Formula & Symmetry & Case & Functional & Remark & Result \\
\hline
Ti3Co3RuAl & C2221 & - & r2SCAN+rVV10 & - & net magnetization 0.25 μ_B/atom \\
Al3Nb2Rh(10-10) & P63/mmc, hexagonal & film thickness 13.5 Å & DFT-PBEsol & - & surface energy per unit area 2.06 J/m2 \\
chalcopyrite P2SiZn & I-42d, tetragonal & tungsten on the silicon site, 1 of 8 replaced & AM05 & doubtful: the moment doesn't fit the electron count, so bands are partly filled on this k-mesh & net μ_spin per cell 1.111 μ_B; largest single-site spin moment (m_max) 0.680 μ_B \\
Zr5TaRu8AlGa & P2/m & - & DFT-PBEsol & - & electronic density of states near the Fermi level (within about 0.4 eV) 0.282 states/eV per atom; maximum zone-centre phonon frequency ω_max of the modelled cell 308.0 cm-1; Zr5TaRu8Ga2–Zr5TaRu8Al2 mixing energy (P2/m endmembers as reference) -0.294 meV per atom \\
Ba2UCuO6 & I4/m & (100) surface, 5.7 Å film & hybrid DFT (HSE06) & doubtful: the result may have an error that comes from the set-up or the analysis & largest single-site spin moment (m_max) 0.634 μ_B \\
CuIn2Ni2 & P-3m1, trigonal & manganese on the copper site, 1 of 6 replaced & DFT-PBEsol & - & cell parameter a 4.126 Å; length of lattice vector c 5.285 Å; mean dopant–neighbour distance over the 6 closest atoms 2.485 Å; per-atom volume change ΔV/V_0 0.377 % \\
B12Pu & Fm-3m, cubic & - & DFT-PBEsol & - & ΔH_f -0.29 eV atom⁻¹ \\
GeHfO4 & C2/c, monoclinic & - & DD-RSH-CAM & - & computed max. energy gap near E_F 7.475 eV; computed electronic gap between occupied and empty levels 7.475 eV \\